DFT-r2SCAN predicts that substitutional Be on the Ti site in amorphous TiSi (site average) (remark: a learned potential made the glass) has a magnetic moment of Be of 0 μB and a distance from Be to its nearest atom of 2.33 Å.

DFT-r2SCAN gives Be in an interstitial position in Zr (space group P6$_3$/mmc, No. 194) a magnetic moment of Be of 0 μB, a relaxation volume of 11.4 Å³ and a shortest Be-Zr distance of 2.39 Å.

DFT-r2SCAN predicts that Be on Rh's site in RhSi (space group Pnma) has a magnetic moment of Be of 0 μB, a relaxation volume of -1.7 Å³, a shortest Be-Si distance of 2.40 Å and a shortest Be-Rh distance of 2.69 Å.